DFT results

Y2TaNbO8 in C2, neutral Y vacancy (site 1 of 2), 24-atom cell
functional: PBE
average outward displacement of the defect's nearest neighbors: 0.167 Å
largest displacement magnitude among host-lattice atoms: 0.266 Å

CaZrNb2O8 in C2, neutral Nb vacancy (site 1 of 2), 24-atom cell
functional: PBE
average outward displacement of the defect's nearest neighbors: 0.223 Å
largest displacement magnitude among host-lattice atoms: 0.428 Å

AlInN3Sc in #156, neutral V_Al center, 24-atom cell
functional: LDA
average outward displacement of the defect's nearest neighbors: 0.142 Å
largest displacement magnitude among host-lattice atoms: 0.171 Å

Al2N6Sc3Y in #156, neutral V_N center (site 5 of 6), 48-atom cell
functional: r2SCAN
average outward displacement of the defect's nearest neighbors: 0.063 Å
largest displacement magnitude among host-lattice atoms: 0.065 Å

Nb2O8SrZr in #5, neutral Zr_Nb center (site 1 of 2), 24-atom cell
functional: PBE
average outward displacement of the defect's nearest neighbors: 0.131 Å
largest displacement magnitude among host-lattice atoms: 0.153 Å

C2TaZr in #25, neutral V_C center (site 3 of 6), 24-atom cell
functional: PBEsol
average outward displacement of the defect's nearest neighbors: 0.090 Å
largest displacement magnitude among host-lattice atoms: 0.112 Å

ordered Si0.5Ge2.5N4 in #6, neutral V_Ge center (site 1 of 5), 28-atom cell
functional: r2SCAN
average outward displacement of the defect's nearest neighbors: 0.004 Å
largest displacement magnitude among host-lattice atoms: 0.298 Å

B2 AlIr in #221, neutral Ir_Al center, 32-atom cell
functional: PBEsol
average outward displacement of the defect's nearest neighbors: 0.050 Å
largest displacement magnitude among host-lattice atoms: 0.050 Å

AlIn2O6Sc in #146, neutral Al_Sc center, 40-atom cell
functional: PBEsol
average outward displacement of the defect's nearest neighbors: -0.118 Å
largest displacement magnitude among host-lattice atoms: 0.145 Å

Al2Pd3 in #139, neutral V_Pd center (14-fold site), 25-atom cell
functional: r2SCAN
average outward displacement of the defect's nearest neighbors: -0.021 Å
largest displacement magnitude among host-lattice atoms: 0.070 Å

Hf8N5 in P-4m2, neutral Hf vacancy (site 4 of 4), 26-atom cell
functional: r2SCAN
average outward displacement of the defect's nearest neighbors: 0.029 Å
largest displacement magnitude among host-lattice atoms: 0.173 Å

BaHg in #221, neutral V_Ba center, 32-atom cell
functional: r2SCAN
average outward displacement of the defect's nearest neighbors: 0.149 Å
largest displacement magnitude among host-lattice atoms: 0.185 Å

F3LiNa2 in #164, neutral V_Na center, 24-atom cell
functional: PBE
average outward displacement of the defect's nearest neighbors: 0.111 Å
largest displacement magnitude among host-lattice atoms: 0.155 Å

IrPSr in #198, neutral V_P center, 24-atom cell
functional: PBEsol
average outward displacement of the defect's nearest neighbors: -0.608 Å
largest displacement magnitude among host-lattice atoms: 0.616 Å

hexagonal tungsten mononitride in #187, neutral V_N center, 36-atom cell
functional: PBEsol
average outward displacement of the defect's nearest neighbors: -0.028 Å
largest displacement magnitude among host-lattice atoms: 0.060 Å

C2NbSi in #186, neutral V_C center (next to 3 Nb and 1 Si), 32-atom cell
functional: PBE
average outward displacement of the defect's nearest neighbors: -0.117 Å
largest displacement magnitude among host-lattice atoms: 0.175 Å

Al9Co7 in #221, neutral Co_Al center (next to 8 Al and 6 Co), 32-atom cell
functional: PBEsol
average outward displacement of the defect's nearest neighbors: -0.044 Å
largest displacement magnitude among host-lattice atoms: 0.106 Å

sodium tetrasulfide in #122, neutral V_S center (2-fold site), 24-atom cell
functional: PBE
average outward displacement of the defect's nearest neighbors: -0.932 Å
largest displacement magnitude among host-lattice atoms: 1.531 Å

kochkarite (Bi4PbTe7), neutral Pb_Te center (site 4 of 4), 36-atom cell
functional: PBE+D3(BJ)
average outward displacement of the defect's nearest neighbors: 0.001 Å
largest displacement magnitude among host-lattice atoms: 0.056 Å

LaO6Y3 in #156, neutral La_Y center (site 3 of 3), 30-atom cell
functional: r2SCAN
average outward displacement of the defect's nearest neighbors: 0.072 Å
largest displacement magnitude among host-lattice atoms: 0.108 Å

Sn2GeSiO8 in Cmm2, neutral O vacancy (site 3 of 4), 24-atom cell
functional: PBE
average outward displacement of the defect's nearest neighbors: -0.148 Å
largest displacement magnitude among host-lattice atoms: 0.541 Å

GeSi2N4 in Cc, neutral N vacancy (site 2 of 4), 28-atom cell
functional: PBEsol
average outward displacement of the defect's nearest neighbors: -0.116 Å
largest displacement magnitude among host-lattice atoms: 0.272 Å

SnSi2Ge3 in P3m1, neutral Sn vacancy, 24-atom cell
functional: PBEsol
average outward displacement of the defect's nearest neighbors: -0.407 Å
largest displacement magnitude among host-lattice atoms: 0.622 Å

YSi2TaO8 in I-4m2, neutral Si vacancy (site 2 of 2), 36-atom cell
functional: r2SCAN
average outward displacement of the defect's nearest neighbors: -0.240 Å
largest displacement magnitude among host-lattice atoms: 0.491 Å

hexagonal gadolinium oxide in #164, neutral V_O center (6-fold site), 30-atom cell
functional: PBEsol
average outward displacement of the defect's nearest neighbors: 0.063 Å
largest displacement magnitude among host-lattice atoms: 0.064 Å

Al3AsSb2 in #44, neutral Sb_As center, 30-atom cell
functional: LDA
average outward displacement of the defect's nearest neighbors: 0.152 Å
largest displacement magnitude among host-lattice atoms: 0.160 Å

Sc2SeTe2 in P-6m2, neutral Se-on-Te antisite, 35-atom cell
functional: PBE
average outward displacement of the defect's nearest neighbors: -0.126 Å
largest displacement magnitude among host-lattice atoms: 0.484 Å

F3Mg3N in #221, neutral V_N center, 28-atom cell
functional: PBEsol
average outward displacement of the defect's nearest neighbors: 0.048 Å
largest displacement magnitude among host-lattice atoms: 0.048 Å

Hf4Ni4PbSi3 in P-43m, neutral Ni-on-Hf antisite (site 2 of 2), 24-atom cell
functional: PBEsol
average outward displacement of the defect's nearest neighbors: -0.016 Å
largest displacement magnitude among host-lattice atoms: 0.122 Å

Ba3CaRu2O9 in P-3m1, neutral Ba vacancy (site 1 of 2), 30-atom cell
functional: PBEsol
average outward displacement of the defect's nearest neighbors: 0.035 Å
largest displacement magnitude among host-lattice atoms: 0.151 Å

Cu2InO4Sc in #10, neutral In_Sc center, 32-atom cell
functional: PBE
average outward displacement of the defect's nearest neighbors: 0.056 Å
largest displacement magnitude among host-lattice atoms: 0.062 Å

C5Si3V2 in #156, neutral C_Si center (site 3 of 3), 40-atom cell
functional: PBE
average outward displacement of the defect's nearest neighbors: -0.197 Å
largest displacement magnitude among host-lattice atoms: 0.230 Å